Computed values

crystal  system  theory  remark  energy relative to Ab Bc stacking at 2 V/nm [meV per unit cell]
parallel bilayer of BN midway between Ab Bc and Ab Ca stacking  sites labeled bottom to top, uppercase for anions, external vertical electric field D/ε0, upward taken as positive, frozen geometry  LDA  not checked against measurements  5.55